r2SCAN+U+rVV10 predicts that TlSrFe2Cl8 (space group C2/m, No. 12) has an occupation n_6s per Tl atom of 2.0, an EF-referenced center of mass of the occupied Tl 6s partial DOS of -3.97 eV, an occupation n_6p per Tl atom of 0.7, an occupation n_3d per Fe atom of 6.0, an EF-referenced center of mass of the occupied Fe 3d partial DOS of -5.63 eV and an occupation n_3p per Cl atom of 5.6.
DFT (r2SCAN) predicts that Li4RaB2N4 (space group C2/c, No. 15) has an average QTAIM charge of Li of 0.88 e, an average QTAIM charge of Ra of 1.51 e, an average QTAIM charge of B of 2.09 e and an average QTAIM charge of N of -2.30 e.
DFT (r2SCAN) gives W2Cr3Si (space group R-3m, No. 166) a W 5d partial density of states at the Fermi level per eV per W atom of 0.76, a Cr 3d partial density of states at the Fermi level per eV per Cr atom of 0.98 and a Si 3p partial density of states at the Fermi level per eV per Si atom of 0.12.
DFT (r2SCAN) gives Cs2Sb2O5 (space group P1, No. 1) a theoretical SOC-corrected minimum direct gap of 3.99 eV.
r2SCAN+rVV10 gives Rb2Au2TeSe (space group Amm2) an effective electron mass in the a direction of 0.30 m_e, an electron effective mass along c of 0.79 m_e and a b-axis electron effective mass of 1.6 m_e.
hybrid DFT (HSE06) gives Ba2SiS4 (space group P2_1/c, No. 14) a theoretical minimum direct band gap of 4.14 eV and a theoretical SOC-corrected band gap of 4.01 eV.
DFT (r2SCAN) predicts that TaRh6Pt5 (space group Cmmm) has an ε1 at 633 nm of -17 and an optical dielectric constant (imaginary part, 633 nm) of 28.
DFT (r2SCAN) gives Ti4Rh5Ga (space group P4/mmm, No. 123) a bulk resistivity times mean free path along the axis where the product is largest of 106 ×10⁻¹⁶ Ω m².